First-principles data

Formula, Space group, Case, Functional, Mean atomic volume [Å³/atom]
Sr2HgI4, R-3m, -, rVV10, 44.7
KAgF2, P6_3/mmc, (11-20) in-plane biaxial strain of +1.5%, vdW-DF-cx, 16.9